α-quartz SiO2, complex formed by substitutional Sn on the Si site and a vacant O site, defect charge -1, electron spin 1/2, point symmetry ~C1 | r2SCAN on HSE06 geometries | total oxygen spin population 0.32 electrons | total silicon spin population 0.34 electrons | total tin spin population 0.34 electrons